{"formula": "MgTiCo6C2", "sg": "P4/mmm", "xc": "DFT-PBE", "remark": "doubtful: the average over energy may be far from the value at the Fermi level itself, and can even change the other way", "near-Fermi-level density of states (DOS, window half-width ≈ 0.2 eV) [states/eV per atom]": 0.443}